Calculated properties

- TaN in P-6m2, randomly placed Ta vacancies, 2.9 per 100 lattice sites, or 6% of the Ta sites: GGA-PBEsol shortest distance from Ta to the nearest Ta 2.81 Å, shortest distance from Ta to the nearest N 2.09 Å, shortest distance from N to the nearest N 2.64 Å